Computed values

## Ag₂SiS₃ in #36
HSE06 results
a-axis length: 11.75 angstrom
b-axis length: 7.029 angstrom
unit-cell parameter c: 6.279 angstrom
density: 4.355 g/cm3
average distance from each atom to its closest neighbor: 2.246 angstrom
experiment: Ag2SiS3 (monoclinic, P21/c): density 4.3988 g/cm³ (calculated from X-ray cell)

## ZrHf₃O₈ in #121, (001)-plane biaxial strain: +2%
PBEsol results
remark: doubtful: two programs disagree under PBEsol
frequency of the lowest Γ-point optical mode (negative values denote imaginary frequencies): -27.23 cm-1